CsSbS2 (space group P2_1/c, monoclinic) / RPBE / formation energy from the elements: -0.73 eV per atom